Calculated properties

[r2SCAN] tetragonal Fe3CoAl4 in P4/mmm: worst-axis resistivity scaling figure of merit ρ0 × λ = 37.1 ×10⁻¹⁶ Ω m²
[r2SCAN+rVV10] NaCl-type PuAs: mean atoms-in-molecules (AIM) charge on Pu = 1.54 e, mean atoms-in-molecules (AIM) charge on As = -1.54 e